{"formula": "NbW2AgAl5", "sg": "C2", "case": "-1% biaxial strain in the (100) plane", "xc": "DFT-r2SCAN", "near-Fermi-level density of states (DOS, window half-width ≈ 0.2 eV) [states/eV per atom]": 0.513, "E_strained − E_unstrained [meV atom⁻¹]": 1.743, "half-trace of the in-plane stress tensor (compression negative) [GPa]": -1.703}